According to r2SCAN ΔSCF on r2SCAN+rVV10 geometries, a C atom (bonded to 3 H and B; one of 3 alike) of intact adsorbed BMe3 on surface-hydroxylated (0001) α-Al$_2$O$_3$ (areal density of bridging OH = 15.3 nm⁻²) (coverage 0.73 per nm²) (remark: its lab check passed, but had no case like this) has a core-level C 1s binding energy (from the vacuum level of the adsorbate-free surface, calibrated to one measured line) of 287.91 eV. At the PBEsol ΔSCF on r2SCAN+rVV10 geometries level, a C atom (in C9H17HfN2O3; bonded to 3 H and N; one of 3 alike) of the adsorbed product of the step O-Hf(C5H5)(NMe2)2* + O3 → O-Hf(C5H5)(NMe2)(NMeCH2-OOOH)* (earlier: HfCp(NMe2)3 binds at O-H and loses NMe2 as HNMe2) on α-cristobalite SiO2(101) with 4.9 single silanols per nm² (coverage 0.61 per nm²) (remark: its lab check passed, but had no case like this; the product may have lower forms) shows a core-level C 1s binding energy (from the vacuum level of the adsorbate-free surface, calibrated to one measured line) of 291.21 eV. According to r2SCAN ΔSCF on r2SCAN+rVV10 geometries, a C atom (bonded to 3 H and N; one of 6 alike) of intact adsorbed SiH(NMe2)3 on (0001) face of ruthenium with 25% of its hcp hollows filled by oxygen in a 2×2 superstructure (coverage 0.99 per nm²) (remark: its lab check passed, but had no case like this; at best metastable, as a reacted form is lower; the hole is probably overscreened in this small cell) has a core-level C 1s binding energy (from the Fermi level, calibrated to one measured line) of 286.17 eV. According to PBEsol ΔSCF on r2SCAN+rVV10 geometries, a C atom (in C13H17HfO; bonded to 3 H and O) of the adsorbed product of the step O-H* + Hf(MeCp)2Me(OMe) → O-Hf(MeCp)2(OMe)* + CH4 on hydroxylated monoclinic HfO2(-111), with 2.3 terminal OH and 2.3 bridging OH per nm² (coverage 0.76 per nm²) (remark: its lab check passed, but had no case like this; the product may have lower forms) has a core-level C 1s binding energy (from the vacuum level of the adsorbate-free surface, calibrated to one measured line) of 291.19 eV. According to PBEsol ΔSCF on r2SCAN+rVV10 geometries, a C atom (bonded to O and Ru, and to 3 Mo of the surface) of intact adsorbed tricarbonyl(1,3-cyclohexadiene)ruthenium on Mo(110), with half a layer of O in threefold hollows (2×1) (coverage 0.89 per nm²) (remark: its lab check passed, but had no case like this; at best metastable, as a reacted form is lower) has a core-level C 1s binding energy (from the Fermi level, calibrated to one measured line) of 285.01 eV.